Formula & System & Theory & Remark & Infrared band strength per cell, summed over the two in-plane axes [km/mol] \\
\hline
α-cristobalite SiO$_{2}$(101) slab bearing 4.9 single silanols (≡Si-OH) per square nanometer of surface & band of the O-H stretch of OH bonded to Ta (3 modes per cell) at the reacting site before the step Ta-O-H* + HfCl4 → Ta-O-HfCl3* + HCl (earlier: TaCl5 binds at O-H and loses Cl as HCl, then H2O replaces the grafted group's Cl with OH, releasing HCl (four times)), 1.6 nm² cell & DFT (PBEsol) & not checked against measurements; rough, from few k-points & 220 \\